formula; symmetry; system; functional; result
Ce2Pd2In intermetallic; P4/mbm; -; DFT (PBEsol); "DOS within ~0.2 eV of EF 2.353 states/eV per atom; maximum site-projected spin moment 0.238 μB"
Nb6WPd intermetallic; I4/mmm; (100) face, d_slab = 11.4 Å; DFT (PBEsol); DOS within ~0.2 eV of EF 1.065 states/eV per atom
Fe3Co2 intermetallic; P4/mmm; -; r2SCAN meta-GGA; "DOS within ~0.2 eV of EF 0.338 states/eV per atom; spin polarization near the Fermi level -21.64 %; maximum site-projected spin moment 3.078 μB"
titanium molybdenum carbide TiMoC; I41md; -; BEEF-vdW; DOS within ~0.2 eV of EF 0.719 states/eV per atom
Ba3Ga2; C2/c; (110) surface, 6.1 Å film; DFT (PBEsol); DOS within ~0.2 eV of EF 0.977 states/eV per atom
Sc5S2; C2/c; (100) surface, 14.5 Å film; r2SCAN+D3(BJ); DOS within ~0.2 eV of EF 0.974 states/eV per atom
FePtNi intermetallic; C2; (100) face, d_slab = 8.5 Å; r2SCAN meta-GGA; "DOS within ~0.2 eV of EF 0.743 states/eV per atom; spin polarization near the Fermi level -60.28 %; maximum site-projected spin moment 3.357 μB"
MnRh3Ga2; P-3m1; -; HSEsol; "DOS within ~0.2 eV of EF 0.156 states/eV per atom; spin polarization near the Fermi level -9.42 %; maximum site-projected spin moment 4.206 μB"